DFT results

With r2SCAN+U, with Yb³⁺ and U = 5 eV, we obtain for double perovskite Sr2YbNbO6 (U: 5, valence: 3) a position of the highest filled 4f level by r2SCAN+U of -2.2 eV and a position of the lowest empty 4f level by r2SCAN+U of 3.6 eV.
Calculations on GaCr3Se6 (space group P31m) with DFT (PBE) yield a largest atomic moment of 2.81 μB, a magnetisation of 0.45 T, a size of the spin polarisation at Fermi level of 100 % and a lead of parallel spins over the best other order of 1 meV per magnetic atom.
With DFT (r2SCAN), we obtain for Li2CaBeF6 (space group Cmc21) a density of 2.79 g/cm³, an energy above competing phases of 52 meV/atom and a cohesive energy of 4.98 eV/atom.
With DFT (r2SCAN), we obtain for RbMgI3 (space group Pm-3m) a theoretical least direct gap of 2.35 eV.
Calculations on CaMnP2 (space group P2_1/m) with DFT (r2SCAN) yield a net magnetic moment of 0.00 μB per atom.
Calculations on KGdSe2 (space group R-3m) with DFT (r2SCAN) yield a formation energy of -2.02 eV per atom.
Calculations on ScBN2 (space group R-3m) with DFT (r2SCAN) yield a formation energy of -1.55 eV per atom.
Calculations on SrMnAs2 (space group Imm2) with DFT (r2SCAN) yield a largest atomic moment of 3.90 μB, a magnetisation of 0.00 T, a size of the spin polarisation at Fermi level of 0.0 % and a lead of parallel spins over the best other order of -480 meV per magnetic atom.